ZnF₂(110) facet, ligand transfer F* + SiHCl(CH3)2 → H* + SiFCl(CH3)2, which hands H to a top Zn atom (originally bonded to 5 F), A = 1.65 nm² per surface cell
functional: r2SCAN+rVV10
interatomic H-Zn distance in the activated complex (bond made by the reaction): 1.57 angstrom
interatomic Si-F distance in the activated complex (bond made by the reaction): 1.72 angstrom
Si-H separation at the saddle point (bond broken in the reaction): 2.10 angstrom
F-Zn separation at the saddle point (bond broken in the reaction): 2.67 angstrom
ν_imag of the transition state (lower bound): 106 1/cm